Simulation summary

DD-RSH-CAM run on Na7Al3O8 in P-1 finished: offset of the lowest direct gap above the band gap calculated with DD-RSH-CAM = 0.03 eV
HSE06+SOC run on Al0.3125Ga0.6875As0.0625P0.9375/InAlP (In fraction 0.125) heterojunction on GaP(110) finished: CBM of In0.125Al0.875P relative to Al0.3125Ga0.6875As0.0625P0.9375 = -0.401 eV, VBM of Al0.3125Ga0.6875As0.0625P0.9375 relative to In0.125Al0.875P = 0.272 eV, calculated Eg(Al0.3125Ga0.6875As0.0625P0.9375) = 2.14 eV, calculated Eg(In0.125Al0.875P) = 2.01 eV
DFT (r2SCAN) run on a-Al2O3 covered by Al3Ir (remark: a learned potential made the glass; this method failed a lab check: effective work function on HfO₂) finished: effective metal work function = 3.71 eV
r2SCAN+rVV10 run on LaLuO3(100)/AgCl(100) finished: work of separation (WoS) = 0.995 J m⁻², shortest interatomic distance across the interface = 2.15 angstrom, dipole-induced potential shift at the interface = 0.281 eV